Calculated properties

detailed balance with unit sticking on optB88-vdW//rev-vdW-DF2 run on CO on a C54 TiSi2(131) surface terminated by both Si and Ti atoms (indexed with a < b < c) (remark: the same calculation in rev-vdW-DF2 missed its lab check on binding energies) finished: log10 of the rate constant for desorption in s⁻¹ at 200 °C = -2.1, log10 of the rate constant for desorption in s⁻¹ at 300 °C = 1.1, log10 of the rate constant for desorption in s⁻¹ at 400 °C = 3.4
r²SCAN run on D024 TiNi3, r2SCAN-optimized geometry finished: areal ballistic conductance for transport normal to the (0001) plane = 0.200 ×10¹⁵ S/m², areal ballistic conductance for transport normal to the (10-10) plane = 0.132 ×10¹⁵ S/m², areal ballistic conductance for transport normal to the (11-20) plane = 0.133 ×10¹⁵ S/m², areal ballistic conductance for transport normal to the (10-11) plane = 0.149 ×10¹⁵ S/m²
HISS run on H_i near the SiO2/GaN interfaces (polar faces of GaN), 3.4 Å into the amorphous SiO2 from interface 2, the N face, (000-1), of GaN against SiO2, bonded to 1 O at charge +1, bonded to 1 Ga at charge -1, Fermi level at the VBM of GaN, against H2 molecules (remark: one site in one model; not checked against measurements) finished: formation energy of the +1 charge state = -3.33 eV
CCSD(T)//ωB97X-D3(BJ) run on the gas-phase dissociative ionization e⁻ + W(CO)(NH3) → W(CO) + NH3⁺ + 2 e⁻ (remark: not checked against measurements; a ground state's spin is unsure) finished: reaction threshold energy from thermochemistry at 0 K = 11.57 eV
HISS run on an O vacancy with added N near the interface of amorphous SiO2 on amorphous InGaZnO4 (model 2), 2.3 Å into the amorphous InGaZnO4 from interface 1 (remark: one site in one model; the glass itself may hold the carrier; includes a wider rearrangement of the stack; the same calculation in HSE06 missed its lab check) finished: (+1/-1) charge transition level above the VBM of amorphous InGaZnO4 = 2.60 eV
harmonic transition-state theory on rev-vdW-DF2 run on the reaction N2* → 2 N* on Ru/Si-terminated CsCl-type RuSi(110) (remark: this method missed its lab check on barriers; a much lower path may exist) finished: log10 k_fwd (s⁻¹) at 200 °C = -15.2, log10 k_fwd (s⁻¹) at 300 °C = -10.6, log10 k_fwd (s⁻¹) at 400 °C = -7.3, lg(k_rev/s⁻¹) at 300 °C, site-normalised, unit coverages = -6.2, log10 of the reactive sticking coefficient at 300 °C = -21.6
DD-PBE0 on r2SCAN geometries run on interstitial Ga in OSG (SiCOH) (a quarter of bridging linkages CH2), lowest-energy site per supercell, averaged over supercells (remark: not checked against measurements; the glass is a bond-switching model) finished: (+3/+1) transition level above the valence band = 1.62 eV, (+1/0) donor level above the valence band = 5.59 eV
rev-vdW-DF2 run on SiH4 + Cl → SiH3 + HCl reaction with all species adsorbed on Mo(110) (remark: not checked against measurements) finished: ΔEr (each adsorbed species calculated separately) = 2.12 eV